First-principles data

Within transition-state theory on HSE06-D3(BJ)//r2SCAN+rVV10, the etch step (*O)3SiF + HCl(g) → (*O)2SiClF + *OH (HCl breaking the Si-O back bond) on (10-10) face of α-quartz SiO2 carrying 7.6 vicinal silanol groups per nm² (lateral cell size: 1.31 nm²) (remark: r2SCAN+rVV10 missed its lab check on barriers) is found to have a log10 reaction rate (s⁻¹ per free site, from gas, 1 Torr, 25 °C) of -26.9, a log10 reaction rate (s⁻¹ per free site, from gas, 1 Torr, 250 °C) of -14.5, a log10 reaction rate (s⁻¹ per free site, from gas, 1 Torr, 600 °C) of -7.9, a common logarithm of the rate coefficient in s⁻¹ for crossing the barrier from the adsorbed state at 25 °C of -24.8, a common logarithm of the rate coefficient in s⁻¹ for crossing the barrier from the adsorbed state at 250 °C of -9.1 and a common logarithm of the rate coefficient in s⁻¹ for crossing the barrier from the adsorbed state at 600 °C of -0.8.